[DFT-HSE06] SrBeP4O12 in C2: ΔH_f = -2.4 eV per atom